{"compound": "the gas-phase reaction Pd(hfac)2 → Pd(hfac) + hfac", "system": "hfac: hexafluoroacetylacetonato", "method": "ωB97M(2)//PBE0-D3(BJ)", "remark": "not checked against measurements; the functionals disagree widely", "bond dissociation enthalpy at 298 K [kJ/mol]": 360.3}
{"compound": "gas-phase reaction GeMe3(SH) → GeMe3 + SH", "method": "CCSD(T)//PBE0-D3(BJ)", "remark": "not checked against measurements", "bond dissociation enthalpy at 298 K [kJ/mol]": 349.1}
{"compound": "gas-phase reaction ZrCl(NMe2)3 → ZrCl(NMe2)2 + NMe2", "method": "CCSD(T)//PBE0-D3(BJ)", "remark": "not checked against measurements", "bond dissociation enthalpy at 298 K [kJ/mol]": 382.1}
{"compound": "the gas-phase reaction AgEt → Ag + Et", "method": "r2SCAN-D4//PBE0-D3(BJ)", "bond dissociation enthalpy at 298 K [kJ/mol]": 152.9}
{"compound": "gas-phase reaction Rh(hfac)(cod) → Rh(hfac) + cod", "system": "cod: 1,5-cyclooctadiene, hfac: hexafluoroacetylacetonato", "method": "ωB97M-V//PBE0-D3(BJ)", "remark": "not checked against measurements; the functionals disagree widely; a ground state's spin is unsure", "bond dissociation enthalpy at 298 K [kJ/mol]": 352.0, "Gibbs energy of reaction at 298 K and 1 bar [kJ/mol]": 283, "Gibbs energy of reaction at 500 K and 1 bar [kJ/mol]": 235, "Gibbs energy of reaction at 700 K and 1 bar [kJ/mol]": 188}
{"compound": "gas-phase reaction PtMe2(tmeda) → PtMe(tmeda) + Me", "system": "tmeda: tetramethylethylenediamine", "method": "ωB97M-V//PBE0-D3(BJ)", "remark": "not checked against measurements", "bond dissociation enthalpy at 298 K [kJ/mol]": 310.4, "Gibbs energy of reaction at 298 K and 1 bar [kJ/mol]": 257, "Gibbs energy of reaction at 500 K and 1 bar [kJ/mol]": 220, "Gibbs energy of reaction at 700 K and 1 bar [kJ/mol]": 183}
{"compound": "the gas-phase reaction SiMe3(OCH2CF3) → SiMe3 + OCH2CF3", "method": "CCSD(T)//PBE0-D3(BJ)", "remark": "not checked against measurements", "bond dissociation enthalpy at 298 K [kJ/mol]": 506.3}
{"compound": "gas-phase reaction Ni(allyl)(hfac) → Ni(allyl) + hfac", "system": "hfac: hexafluoroacetylacetonato", "method": "r2SCAN-D4//PBE0-D3(BJ)", "remark": "not checked against measurements", "bond dissociation enthalpy at 298 K [kJ/mol]": 514.7}